1. Sr2AcSbO6 (P21/c): DFT (r2SCAN) ⟨V_Bader⟩(Sr) 17.2 Å³, ⟨V_Bader⟩(Ac) 21.2 Å³, ⟨V_Bader⟩(Sb) 9.1 Å³, ⟨V_Bader⟩(O) 15.3 Å³
2. Rh5Pt3 (P4/mmm): DFT (r2SCAN) absorptive part of the interband relative permittivity at 0.5 eV 190, absorptive part of the interband relative permittivity at 0.75 eV 87, absorptive part of the interband relative permittivity at 1 eV 61, absorptive part of the interband relative permittivity at 1.25 eV 46, absorptive part of the interband relative permittivity at 1.5 eV 39, absorptive part of the interband relative permittivity at 2 eV 29
3. Ca₂Pt₃AlGe₄ (P4̄m2, #115): DFT (r2SCAN) enthalpy of formation -0.77 eV/atom
4. KCuS (Pnma, #62): GW (G0W0 from r²SCAN) spectral weight of the quasiparticle peak at the VBM 0.70, Z factor at the conduction band edge 0.80
5. Rb₂Si₂O₅ (rubidium disilicate) (C2/c, #15): DFT (r2SCAN) ρ 3.24 g/cm³ [lab value: Rb2Si2O5 (amorphous): density = 3.275 g/cm³]
6. ordered Ag₃In₀.₅Al₀.₅ (P4/mmm, #123): DFT (r2SCAN) ħω_p 7.93 eV, rms band velocity at the Fermi level 12.4 ×10⁵ m/s, λ × ρ0 10.1 ×10⁻¹⁶ Ω m², lowest Drude plasma frequency 7.84 eV, ωp,max 8.12 eV, ρ0λ along the best axis 9.97 ×10⁻¹⁶ Ω m²
7. K₂PuBr₄Cl₂ (C2/m, #12): r²SCAN+rVV10 electron effective mass m* 20.00 m_0
8. Rb4I3Br (Cmmm): r²SCAN+rVV10 electron effective mass m* 0.36 m_0
9. C13H13AgN2O2S (P-1): r²SCAN+rVV10 shear modulus G 7.3 GPa, Young's modulus E 18.8 GPa, Poisson's ratio σ 0.28, ρ 1.92 g/cm³, bulk modulus (K) 12.8 GPa, elastic anisotropy index Aᵁ 2.4
10. C₉H₃N₃ (P2₁, #4): DFT (r2SCAN) electronic band gap at the r2SCAN level without SOC 3.77 eV
11. Ta₃Ru (Immm, #71): DFT (r2SCAN) CIE L* 82, CIELAB a* 0.00, CIELAB b* 0.00, CIELAB chroma C* 1
12. AgCuIn₂Se₄ (I4̄, #82): r²SCAN+rVV10 second-order elastic constant C11 72.2 GPa, second-order elastic constant C12 52.3 GPa, second-order elastic constant C13 52.9 GPa, second-order elastic constant C33 74.1 GPa, second-order elastic constant C44 23.6 GPa, second-order elastic constant C66 25.6 GPa